Simulation summary

GGA-PBEsol run on MgBeZn2S4 in R3m finished: Debye temperature from elastic wave velocities = 384.3 K
GGA-PBEsol run on InBAl3Sb5 in Imm2 finished: Debye temperature from elastic wave velocities = 262.5 K
HSE run on VPd2Ag in P4/mmm finished: Debye temperature from elastic wave velocities = 304.2 K
GGA-PBEsol run on BaRaSe2 in Pmmm, (3,3) superlattice finished: Debye temperature from elastic wave velocities = 190.0 K
GGA-PBEsol run on CdYSn2 in P4/mmm finished: Debye temperature from elastic wave velocities = 210.9 K
GGA-PBEsol run on TiW2NbC4 in Pmm2 finished: Debye temperature from elastic wave velocities = 660.5 K
PET-OMAD-S (machine-learned potential) run on Ga3InAs2Sb2 in Pmm2 finished: Debye temperature from elastic wave velocities = 244.9 K
MACE-MPA-0 (machine-learned potential) run on Ga5N2P2As in Imm2 finished: Debye temperature from elastic wave velocities = 369.4 K
GGA-PBEsol run on CsLuSeTe in R3m finished: Debye temperature from elastic wave velocities = 179.3 K
r²SCAN run on Cs2RbWO3F3 in R3 finished: Debye temperature from elastic wave velocities = 217.3 K
GGA-PBEsol run on MgMoAu2 in P4/mmm finished: Debye temperature from elastic wave velocities = 256.9 K
rev-vdW-DF2 run on Zn5S4Te in I-4m2 finished: Debye temperature from elastic wave velocities = 301.2 K
GGA-PBEsol run on Sc4Ga3N7 in R3m finished: Debye temperature from elastic wave velocities = 723.5 K
BEEF-vdW run on NbCu in P4/mmm finished: Debye temperature from elastic wave velocities = 328.5 K
GGA-PBEsol run on Bi2OTe2 in Cmc2_1 finished: Debye temperature from elastic wave velocities = 148.3 K
GGA-PBEsol run on ScPt2Ag in I4/mmm finished: Debye temperature from elastic wave velocities = 305.0 K
MACE-MPA-0 (machine-learned potential) run on In4AlGaP4Sb2 in P1 finished: Debye temperature from elastic wave velocities = 265.2 K
GGA-PBEsol run on MgIn2SiO6 in R3 finished: Debye temperature from elastic wave velocities = 586.2 K
GGA-PBEsol run on B5P2As2Sb in R3m finished: Debye temperature from elastic wave velocities = 704.2 K
GGA-PBEsol run on Ti4Pt3NiGe4 in R3m finished: Debye temperature from elastic wave velocities = 351.5 K
PET-OMAD-S+D3(BJ) (machine-learned potential) run on Cs2Sn2Br5Cl in Pmc2_1 finished: Debye temperature from elastic wave velocities = 136.6 K
GGA-PBEsol run on Al5P2As2Sb in R3m finished: Debye temperature from elastic wave velocities = 394.8 K
PET-OMAD-S (machine-learned potential) run on GeSi9 in Imm2 finished: Debye temperature from elastic wave velocities = 522.0 K
GGA-PBEsol run on CaRuSi2 in P4/mmm finished: Debye temperature from elastic wave velocities = 461.0 K